Simulation summary

CuF₆Ge (P1̄) was studied in HSE06, where its volume equals 12.5 Å³ per atom.